Task: estimate the harmonic transition-state theory on rev-vdW-DF2 result for the reaction Ir(hfac)(CO)2* → Ir(CO)2* + hfac* on Ir(211) precovered with 5.5 H per nm² (1.82 nm² cell, hfac: hexafluoroacetylacetonate) (remark: this method missed its lab check on clean surfaces' barriers; may be too fast, as any rise to the separated fragments isn't counted).
Answer: log10(kf/s⁻¹) at 200 °C 10.3, log10(kf/s⁻¹) at 300 °C 10.8, log10(kf/s⁻¹) at 400 °C 11.2 and log10 of the probability of reaction per impinging gas molecule at 300 °C, provided the layer does not block it 0.0

Q: What does r²SCAN with HSE06 band edges give for W on Al's site in InAl3As4 (P-43m) (an ordered alloy) (remark: a further charge may be stable)?
A: The minimum stable charge state is -1 e.

Task: estimate the rev-vdW-DF2 result for Pd3 cluster on defective freestanding 1L-MoS2, with 1 of every 16 top-face S atoms missing (unreacted adsorbed state) (remark: the same calculation in r2SCAN+rVV10 missed its lab check; only one of the forms has an atom in the vacancy; the flat form isn't level).
Answer: E(heaped or upright) − E(flat-lying) 3.04 eV

Q: What does DD-PBE0 on HSE06 geometries give for Cr on Zr's site in monoclinic ZrO2 (P21/c) (charge -2, spin 2, about C1 symmetry, nucleus: O with 2 Zr at 1.96 to 1.97 Å, 2.66 Å from the atom with the most spin)?
A: The ¹⁷O A_iso is -4.56 MHz, the electron–nuclear dipolar coupling constant T for ¹⁷O (A∥ = A_iso + 2T) is -0.89 MHz, the e²qQ/h for ¹⁷O is 0.98 MHz and the N↑ − N↓ in the atom's Voronoi cell is 0.023 electrons.

Q: What does HSE06 ΔSCF on r²SCAN geometries give for the metal atom (of those within 4 Å) whose 1s level changes most at an O vacancy (charge +2) in amorphous indium gallium oxide with an atomic In:Ga ratio of 1:5 (remark: not checked against measurements; a learned potential made the glass; without the cell's charged background, about 0.2 eV higher per unit of positive charge; some sites aren't minima in HSE06; most sites include a lasting rearrangement of the glass)?
A: The average In 3d chemical shift at 6 indium sites from the mean indium binding energy in the defect-free film is 0.44 eV, the minimum In 3d core-level shift (CLS) across 6 In sites, referenced to the mean In binding energy in the defect-free film is 0.12 eV and the In 3d core-level binding energy shift relative to the In average in the defect-free film (maximum over 6 sites where the atom is In) is 0.68 eV.

Q: What does PBEsol on HSE06 geometries give for the complex formed by Al-site Ca and Al-site Zn in wurtzite aluminum nitride (P63mc) (charge +1, spin 3/2, about Cs symmetry, nucleus: Al with 4 N at 1.85 to 1.95 Å, 1.95 Å from the atom with the most spin, mean of 2 alike) (remark: a state with opposed spins is lower; the ground state is unsure)?
A: The e²qQ/h of ²⁷Al is 8.82 MHz and the N↑ − N↓ in the atom's Voronoi cell is 0.002 electrons.

Q: What does optB88-vdW//rev-vdW-DF2 give for the reaction AlH3(N(CH3)3)* → AlH2(N(CH3)3)* + H* on Al-terminated γ-TiAl(110) precovered with 7.3 Br per nm² (slab cell with a surface area of 1.37 nm²) (remark: the same calculation in rev-vdW-DF2 missed its lab check on clean surfaces' barriers; the surface itself rearranges; the layer rearranges into a lower form than its reference; an adsorbed state may be short-lived; it may split as it lands; the layer has a lower arrangement that the search missed; counts from the reactant's rearranged layer; the top may be too high, as its layer is in a higher form than the reactant's; may include a further rebuilding of the surface)?
A: The intrinsic activation energy of the surface step, from the adsorbed reactant is 0.35 eV.

Q: What does PBEsol ΔSCF on r²SCAN geometries give for the complex formed by C-site F and Si-site Ge in 4H-silicon carbide (P63mc) (4H polytype, charge +1, on the C site with 4 Si at 1.89 Å and the Si site with 4 C at 1.89 to 1.90 Å, atom: Ge with 3 C at 1.95 to 2.05 Å, part of the defect) (remark: such values missed their lab check)?
A: The Ge 2p XPS chemical shift vs. Ge on the Si site (q = 0) is -0.08 eV.

Q: What does PBEsol ΔSCF on r²SCAN+rVV10 geometries give for a surface Hf atom (bonded to 3 O and 2 F, and to F of the adsorbate; 3.4 Å below the adsorbate-free surface's top heavy atom) beside reacted NF3 (split into NO (with O from the slab, with no bond to the surface) and 3 × F (on Hf)) on am-HfO2 with a surface F concentration of 6.7 at./nm² (surface coverage 0.84 nm⁻²) (remark: its lab check passed, but had no case like this; one small patch, and a learned potential made the glass; the surface is metastable, as it has a lower form; its calibration, in a metal, may not carry over; other products may be lower; less sure for a transition metal in a compound)?
A: The BE(Hf 4f7/2) relative to E_vac of the surface prior to adsorption (single-line experimental calibration) is 22.63 eV.

Task: estimate the r²SCAN+rVV10 result for AlEt3 adsorbed on W(110), with half a layer of O in threefold hollows (2×1) (adsorbed without dissociation, 0.88/nm²) (remark: at best metastable, as a reacted form is lower in r2SCAN+rVV10).
Answer: slab deformation energy 0.50 eV, distortion energy of the adsorbate, E_dist,ads 1.09 eV, interaction energy between the deformed adsorbate and the deformed surface -3.16 eV and ΔEc,nl on adsorption (nonlocal dispersion term) -0.76 eV

Q: What does HSE06 band edges on the r²SCAN+rVV10 line-up give for a shorted capacitor of tetragonal (P42/nmc) ZrO2 (100) between Pt(110) electrodes (8 cation planes thick, clamped to the polar phase's lattice, pseudocubic indices, fourfold axis in the plane along the polar phase's long axis, fcc Pt strained to fit the film, abrupt single-domain model) (remark: this method missed its lab check; the electrode is strained by up to 5.3%; an electrode reconstructed)?
A: The ΦBn averaged over both interfaces is 2.34 eV and the p-type SBH (average of both contacts) is 3.37 eV.

Q: What does CCSD(T)//ωB97X-D3(BJ) give for the gas-phase dissociative electron attachment e⁻ + MgCl(NHtBu) → MgCl⁻ + NHtBu (remark: not checked against measurements)?
A: The thermodynamic energy threshold E_thr at 0 K is 1.81 eV.

Q: What does r2SCAN give for B_i in the amorphous HfO2 plus amorphous SiO2 stack between TiN(001) electrodes, with an excess O areal density of 1.7 nm⁻² (1.5 Å from the electrode's outer plane at interface 1 (with the amorphous HfO2), 8.6×10¹³ per cm²) (remark: one site in one model; includes a wider rearrangement of the stack; not checked against measurements)?
A: The formation energy at the electrode's Fermi level (against α-rhombohedral B) is 1.43 eV.

Q: What does rev-vdW-DF2 give for the reaction WOF4* → WOF3* + F* on Si-terminated tetragonal WSi2(112) precovered with 12.1 O per nm² (1.24 nm² cell) (remark: this method missed its lab check on clean surfaces' barriers; the barrier may be too high, as the path starts above the reactants' lowest state; the surface itself rearranges; the layer rearranges into a higher form than its reference, and a lower one may exist; may include a further rebuilding of the surface; DFT didn't follow the whole path; an earlier saddle may be higher; the clean surface's value is doubtful)?
A: The difference in gas-referenced transition-state energy between the covered and clean surfaces (covered − clean) is 0.99 eV.

Q: What does CCSD(T)//ωB97X-D3(BJ) give for dissociative electron attachment to gas-phase ReO2F3 yielding O⁻ and ReOF3 (remark: not checked against measurements; some of this molecule's thresholds have a large triples correction)?
A: The thermodynamic energy threshold E_thr at 0 K is 4.40 eV.

Task: estimate the PBEsol result for the Zn_6 cluster on a 1T-SnS2 monolayer (unreacted adsorbed state) (remark: the same calculation in r2SCAN+rVV10 missed its lab check; the flat form isn't level).
Answer: E(heaped or upright) − E(flat-lying) -0.08 eV